crystal	symmetry	case	method	remark	work function Φ [eV]
AlCu₂Ba	-	thin (112̄0)-oriented layer, roughly 13 angstroms thick, using the ordered phase's crystallographic axes, outermost barium atoms replaced by strontium	PBEsol	-	3.63
(100) In₃Ag₂ surface	#12	t_film = 9.0 Å	HSE06	-	4.21
(110) half-Heusler BiPdYb surface	-	t_film = 7.0 Å	v2-sregTM	-	3.89
(110) Zn₂Au₃Ti surface	#123	t_film = 10.8 Å	HSE06	-	4.49
UCuSb2	P4/nmm	(100) surface, 8.6 Å film	optB86b-vdW+SOC	-	4.18
(110) Pt₂ZrSr surface	#123	t_film = 12.0 Å	optB86b-vdW	-	3.18
(110) Pd₂Sr₃As₃ surface	#63	t_film = 8.1 Å	r2SCAN+rVV10	-	3.30
Cu2FeAlO4	P-3m1	(10-10) surface, 7.3 Å film	PBEsol	doubtful: the run may have ended in a false, metastable or unconverged electronic or spin state	4.52
Pd₄W	-	thin (001)-oriented layer, ~8 Å thick, outermost Pd replaced by Ni	r2SCAN	-	4.67
(100) Ta₂ZrN surface	#129	t_film = 4.9 Å	HSE06	-	3.30
Zr2VTe6	C2/m	sheet, 2 layers	rVV10	-	5.17
(001) SnPt₄ surface	#74	t_film = 14.7 Å	HSE06	-	4.91